Calculated properties

a-InGaZnO₄ at a low density of 5.53 g/cm³, O atom (bonded to 1 In, 1 Ga and 2 Zn; to 1 In and 2 Ga without the defect; 2.90 Å from the defect) at interstitial H (charge -1; as a hydroxyl; nearest metals Zn at 2.4 Å, Ga at 2.5 Å, In at 2.5 Å, In at 2.8 Å and Ga at 3.2 Å) by r²SCAN (remark: not checked against measurements; a learned potential made the glass; metals trap two of the electrons, and in HSE06 such forms are almost never as stable as charge +1; includes a lasting rearrangement of the glass; without the cell's charged background, about 0.2 eV higher per unit of positive charge; with the core hole its sign may differ) → initial-state contribution to the O 1s binding energy shift from the average over O atoms in the defect-free film -0.29 eV, O 1s BE shift (initial state only, same atom, defective minus pristine) -0.29 eV